Relaxed structures from a DFT study of cyclo[CCCHCH2CHCCHCH] adsorbed on Pt(111)

They can include metastable forms and reference structures, such as a clean host or a free molecule. Learned potentials proposed many of the starting structures, and made any amorphous part.

A slab (C8H6Pt76), relaxed in rev-vdW-DF2 with the first 38 atoms held:
90
Lattice="12.1874 0 0 -6.0937 10.5546 0 0 0 22.5" pbc="T T F"
Pt 0 0 6
Pt 4.811 0.555 6
Pt 9.622 1.111 6
Pt 2.245 1.667 6
Pt 7.056 2.222 6
Pt -0.321 2.777 6
Pt 4.49 3.333 6
Pt 9.301 3.889 6
Pt 1.924 4.444 6
Pt 6.735 5 6
Pt -0.641 5.555 6
Pt 4.169 6.111 6
Pt -3.207 6.666 6
Pt 1.604 7.222 6
Pt 6.414 7.777 6
Pt -0.962 8.333 6
Pt 3.849 8.888 6
Pt -3.528 9.444 6
Pt 1.283 9.999 6
Pt 3.207 0.37 8.283
Pt 8.018 0.926 8.283
Pt 0.641 1.481 8.283
Pt 5.452 2.037 8.283
Pt 10.263 2.592 8.283
Pt 2.886 3.148 8.283
Pt 7.697 3.703 8.283
Pt 0.321 4.259 8.283
Pt 5.132 4.814 8.283
Pt -2.245 5.37 8.283
Pt 2.566 5.925 8.283
Pt 7.377 6.481 8.283
Pt 0 7.036 8.283
Pt 4.811 7.592 8.283
Pt -2.566 8.147 8.283
Pt 2.245 8.703 8.283
Pt -5.132 9.258 8.283
Pt -0.321 9.814 8.283
Pt 4.49 10.369 8.283
Pt 1.603 0.189 10.527
Pt 1.293 2.963 10.533
Pt -1.267 4.088 10.53
Pt 3.542 4.606 10.527
Pt 8.348 5.183 10.534
Pt 5.771 6.279 10.53
Pt -4.163 7.958 10.531
Pt 5.461 9.069 10.523
Pt 6.424 0.734 10.574
Pt 11.203 1.301 10.579
Pt 3.877 1.814 10.588
Pt 8.669 2.404 10.574
Pt 6.12 3.484 10.574
Pt 0.989 5.774 10.588
Pt -1.586 6.874 10.565
Pt 3.192 7.403 10.572
Pt 0.656 8.539 10.591
Pt -1.912 9.628 10.555
Pt 2.894 10.206 10.553
Pt 2.249 1.67 12.843
Pt -0.278 2.789 12.839
Pt 9.321 3.913 12.826
Pt 1.949 4.439 12.84
Pt 6.744 5.01 12.842
Pt -0.638 5.514 12.838
Pt 4.192 6.077 12.838
Pt -3.228 6.646 12.84
Pt 6.444 7.75 12.831
Pt 3.978 8.828 12.806
Pt -3.551 9.441 12.817
Pt -6.047 10.553 12.839
Pt 7.025 2.301 12.937
Pt 4.481 3.35 12.853
Pt -1.038 8.263 12.886
Pt 1.466 10.043 12.866
Pt 4.781 0.577 12.956
Pt 9.743 1.158 12.989
Pt 1.573 7.184 13.032
C -0.032 9.233 14.33
C 1.255 8.614 14.448
C 8.481 0.549 14.452
C 7.455 1.56 14.85
C -0.667 10.449 14.876
H 7.887 2.405 15.412
H -1.606 10.227 15.403
C 2.254 8.903 15.497
C 2.835 10.125 15.472
C 6.239 0.978 15.59
H 5.551 1.803 15.83
H 3.541 10.455 16.243
H 2.48 8.146 16.252
H 6.593 0.565 16.559

A slab (C8H6Pt76), relaxed in rev-vdW-DF2 with the first 38 atoms held:
90
Lattice="12.1874 0 0 -6.0937 10.5546 0 0 0 22.5" pbc="T T F"
Pt 0 0 6
Pt 4.811 0.555 6
Pt 9.622 1.111 6
Pt 2.245 1.667 6
Pt 7.056 2.222 6
Pt -0.321 2.777 6
Pt 4.49 3.333 6
Pt 9.301 3.889 6
Pt 1.924 4.444 6
Pt 6.735 5 6
Pt -0.641 5.555 6
Pt 4.169 6.111 6
Pt -3.207 6.666 6
Pt 1.604 7.222 6
Pt 6.414 7.777 6
Pt -0.962 8.333 6
Pt 3.849 8.888 6
Pt -3.528 9.444 6
Pt 1.283 9.999 6
Pt 3.207 0.37 8.283
Pt 8.018 0.926 8.283
Pt 0.641 1.481 8.283
Pt 5.452 2.037 8.283
Pt 10.263 2.592 8.283
Pt 2.886 3.148 8.283
Pt 7.697 3.703 8.283
Pt 0.321 4.259 8.283
Pt 5.132 4.814 8.283
Pt -2.245 5.37 8.283
Pt 2.566 5.925 8.283
Pt 7.377 6.481 8.283
Pt 0 7.036 8.283
Pt 4.811 7.592 8.283
Pt -2.566 8.147 8.283
Pt 2.245 8.703 8.283
Pt -5.132 9.258 8.283
Pt -0.321 9.814 8.283
Pt 4.49 10.369 8.283
Pt 1.613 0.175 10.534
Pt 6.4 0.737 10.52
Pt 6.088 3.524 10.532
Pt 3.529 4.637 10.536
Pt 8.343 5.157 10.527
Pt 0.965 5.716 10.537
Pt -1.607 6.817 10.534
Pt 0.635 8.5 10.531
Pt -1.932 9.608 10.541
Pt 2.883 10.177 10.539
Pt 11.223 1.268 10.57
Pt 3.818 1.855 10.569
Pt 8.664 2.373 10.56
Pt 1.275 2.929 10.613
Pt -1.257 4.02 10.581
Pt 5.8 6.34 10.642
Pt 3.212 7.42 10.572
Pt -4.184 7.948 10.592
Pt 5.45 9.055 10.564
Pt 4.846 0.555 12.82
Pt 7.024 2.218 12.835
Pt 4.504 3.334 12.844
Pt 9.282 3.888 12.84
Pt -0.645 5.52 12.848
Pt 4.13 6.057 12.848
Pt -3.187 6.599 12.828
Pt 1.569 7.174 12.837
Pt -0.935 8.28 12.835
Pt 1.232 9.985 12.817
Pt -5.921 10.523 12.774
Pt 9.538 1.155 12.894
Pt 1.912 4.434 12.856
Pt 6.739 4.948 12.857
Pt 3.734 8.85 12.89
Pt -3.372 9.396 12.863
Pt 2.319 1.715 13.01
Pt -0.338 2.771 13.027
Pt 6.4 7.662 13.152
C 10.868 0.606 14.314
C 4.836 9.748 14.298
C -4.57 10.034 14.324
C 1.858 0.82 14.875
C -0.593 1.749 14.91
C 5.628 8.712 14.989
C 7.04 8.848 14.99
H 2.801 0.831 15.447
H -1.26 2.419 15.471
C 0.733 1.526 15.643
H 5.12 8.012 15.656
H -4.527 8.265 15.679
H 1.104 2.509 15.969
H 0.524 0.942 16.567
